First-principles data

crystal & case & functional & remark & result \\
\hline
InGaZnO$_4$ in a low-density amorphous state at 5.53 g/cm³ & O atom (bonded to 2 Ga and 2 Zn at 1.87 to 2.20 Å), defect-free, quenched sample 2 & DFT (r2SCAN) & such values missed their lab check; a learned potential made the glass; the sign means little, as η is near 1 & ¹⁷O C_Q 2.84 MHz; EFG tensor asymmetry 0.97 \\
amorphous SiO$_2$ with 4.1 OH/nm² & band of the O-H stretch of hydrogen-bonded OH bonded to Si (the highest in wavenumber of 3 such; one mode per cell) at the reacting site before the step O-H* + HfCl4 → O-HfCl3* + HCl, 1.5 nm² cell & rev-vdW-DF2 & not checked against measurements; one small patch, and a learned potential made the glass & per-cell infrared absorption intensity for light polarized normal to the surface 7.3 km/mol \\